Crystal & Symmetry & System & Theory & Remark & Specific surface energy [J m⁻²] \\
\hline
Ca2 N4 Sr1 U1 & Fmm2 & (111) facet & DFT-r2SCAN & - & 1.0 \\
Cu2ZnGeTeS3 & Cm & (20-1) surface & r2SCAN+rVV10 & may be polar & 0.6 \\